tetragonal Al2GeN4Zn (I-42m) by r2SCAN meta-GGA (remark: signs depend on the cell's orientation) → NLO coefficient d14 -2.30 pm/V
Gd(SO4)Cl (P21/c) by r2SCAN meta-GGA (remark: without LO-TO splitting) → maximum zone-center phonon frequency (no LO-TO splitting) 1243 cm⁻¹
rhombohedral ScSe3Si (R-3), hole-type charge carriers by r²SCAN + SOC (remark: The undoped crystal's own electrons and holes change the coefficient by 10 μV/K or more up to 10¹⁸ per cm³ at 900 K, and the second set's often at heavier doping and lower temperature too. Those values hang on the gap, and on giving electrons and holes the same relaxation time. r2SCAN usually makes a gap too narrow. HSE06 gives these bands a gap of 2.02 eV) → maximum PF/τ at 300 K 20 ×10¹⁰ W/(m K² s), maximum PF/τ at 600 K 27 ×10¹⁰ W/(m K² s), maximum PF/τ at 900 K 28 ×10¹⁰ W/(m K² s)
LaInPO (R-3m) by r²SCAN + SOC → undoped conductivity σ divided by scattering time τ at 900 K 8.9e-05 ×10¹⁸ per Ω m s